With HISS, we obtain for a 2D sheet of monoclinic Ca1 Cl1 O1 (space group C2/m) (2-layer) a CBM effective mass of 0.77 mₑ.
With DFT-PBEsol, we obtain for Ga3AlP2Sb2 (space group R3m) a cell volume per atom of 24.3 Å^3/atom.